We ran DFT (PBEsol) on KScTi2O6 (Pmm2) (remark: doubtful) and found that its harmonic mean of the directional hole effective masses is 2.244 mₑ.